optB88-vdW run on CaAu2Cd (space group Fm-3m) finished: bulk modulus K = 68 GPa